Computed values

r²SCAN run on La₅Si₂ (space group C2/c) finished: μ_0M_s = 0.091 T, spin polarization ratio at the Fermi level = 18 %
r²SCAN run on AgCu2TeS (space group P21/m) finished: shear modulus μ = 9.3 GPa, modulus of elasticity in tension = 26.2 GPa, lateral contraction ratio ν = 0.41, density ρ = 6.84 g/cm^3, bulk modulus (K) = 48.4 GPa, universal elastic anisotropy (AU) = 6.7
r²SCAN run on TiTa3 (space group Fm-3m) finished: K0 = 168 GPa
r2SCAN+rVV10 run on FrLiTe (space group P4/nmm) finished: tellurium 5s occupation number per atom = 1.8, DOS-weighted average of E − E_VBM over occupied Te 5s states = -9.56 eV, tellurium 5p occupation number per atom = 5.3, DOS-weighted average of E − E_VBM over occupied Te 5p states = -0.95 eV
r²SCAN run on Ga₃Zn₁₃ (space group Amm2) finished: volume = 17.2 Å³/atom
r2SCAN+U run on ClKMoO₅P (space group P4/nmm) finished: band gap pressure coefficient = 15.5 meV/GPa, computed derivative of the band gap with respect to ln V = -0.66 eV, computed dE_g^dir/d ln V = -0.68 eV, slope of ln(magnetic moment) vs. ln(volume) = 0.08, bulk modulus (K) = 42.4 GPa
r2SCAN shifted to the HSE06 gap + SOC run on BaTlBi (space group P3m1) finished: computed offset of the absorption onset above the band gap = 0.11 eV, direct-transition absorption onset at α = 10 × 10⁴ cm⁻¹ = 0.50 eV, 589 nm absorption coefficient due to k-conserving transitions = 50 per μm, ideal solar cell efficiency for a 0.5 μm thick absorber with direct absorption only = 3.9 %
r2SCAN+rVV10 run on C4H16Cl4CuN6 (space group C2/c) finished: energy above hull (E_hull) = 116 meV per atom, cohesive energy (E_coh) = 3.86 eV per atom, density ρ = 1.81 g/cm^3
r²SCAN run on TlRa2SbO6 (space group Fm-3m) finished: small-sphere absorption in water over the 400–700 nm range = 4.8 μm²/μm³, small-sphere absorption in water over the 700–1350 nm range = 3.1 μm²/μm³
r²SCAN run on Al₂GaZr₂ (space group Fdd2) finished: plasma frequency = 3.12 eV, root mean square (RMS) electron velocity on the Fermi surface = 4.01 ×10⁵ m/s, resistivity–mean free path product (ρλ) = 21.2 ×10⁻¹⁶ Ω m², min. plasma freq. = 2.50 eV, ħω_p (max) = 3.82 eV, ρ0λ along the best axis = 14.9 ×10⁻¹⁶ Ω m²
r2SCAN+rVV10 run on CrSiTe3 (space group R-3) finished: stiffness coefficient c15 = -4.5 GPa
r²SCAN run on MgHg (space group Pm-3m) finished: DOS at the Fermi level = 0.31 per eV per atom